## slab model of the orthorhombic Pca21 ZrO2 (011) surface (free-standing, 8 cation layers), c as polar axis, N and F replacing O on the (+) and (−) surfaces respectively, 1 each per 38 Å² cell
r²SCAN+rVV10 results
remark: not checked against measurements
(d_1,2 − d_bulk)/d_bulk for cation planes numbered from the +P face: -33.0 %
(d_2,3 − d_bulk)/d_bulk for cation planes numbered from the +P face: 18.7 %
(d_3,4 − d_bulk)/d_bulk for cation planes numbered from the +P face: -4.6 %
(d_4,5 − d_bulk)/d_bulk for cation planes numbered from the +P face: 3.4 %
(d_5,6 − d_bulk)/d_bulk for cation planes numbered from the +P face: -2.1 %
(d_6,7 − d_bulk)/d_bulk for cation planes numbered from the +P face: 5.0 %

## slab model of the orthorhombic Pca21 HfO2 (101) surface (free-standing, 8 cation layers), c as polar axis, N and F replacing O on the (+) and (−) surfaces respectively, 1 each per 36 Å² cell
r²SCAN+rVV10 results
remark: not checked against measurements
(d_1,2 − d_bulk)/d_bulk for cation planes numbered from the +P face: -7.0 %
(d_2,3 − d_bulk)/d_bulk for cation planes numbered from the +P face: -0.1 %
(d_3,4 − d_bulk)/d_bulk for cation planes numbered from the +P face: 1.4 %
(d_4,5 − d_bulk)/d_bulk for cation planes numbered from the +P face: 0.4 %
(d_5,6 − d_bulk)/d_bulk for cation planes numbered from the +P face: -1.7 %
(d_6,7 − d_bulk)/d_bulk for cation planes numbered from the +P face: 5.7 %